formula & space group & system & theory & remark & result \\
\hline
ZrO2, tetragonal, S.G. P42/nmc, cation sites 6.25% Ca and 12.5% Ta & - & zero external stress, random alloy modelled by one Zr26Ta4Ca2O64 SQS & r2SCAN+rVV10 & not checked against measurements; the cell is held, and may deform if free & one third of the trace of the optical dielectric tensor 5.09 \\
Al2Au & Fm-3m & Nb impurity, chemical-potential range limited by precipitation of the pure elements or by vacancies forming spontaneously, without other compounds as competing phases & optB86b-vdW on r2SCAN geometries & the same calculation in r2SCAN missed its lab check & Au-rich equilibrium activation enthalpy of diffusion via V_Al, with its most stable site as the zero of energy 1.98 eV; Al-rich equilibrium activation enthalpy of diffusion via V_Al, with its most stable site as the zero of energy 2.64 eV \\
hydroxylated monoclinic HfO2(-111), with 2.3 terminal OH and 2.3 bridging OH per nm² & - & C atom (bonded to 2 H, N and C; one of 2 alike) of intact adsorbed HNEt2, coverage 0.76 per nm² & PBEsol ΔSCF on r2SCAN+rVV10 geometries & its lab check passed, but had no case like this & E_B(C 1s) (adsorbate-free surface E_vac = 0, calibrated to one experimental line) 290.70 eV \\
Ge & - & interstitial fluorine atom complexed with the vacancy, at the measured lattice, charge -1, spin 1, about Cs symmetry, nucleus: Ge with 3 Ge at 2.45 to 2.50 Å and 1 F at 2.74 Å, with the most spin, mean of 2 alike & r2SCAN on HSE06 geometries & the ground state is unsure; probably depends on the cell's size & spin-up minus spin-down electron count in the atom's Voronoi cell 0.305 electrons \\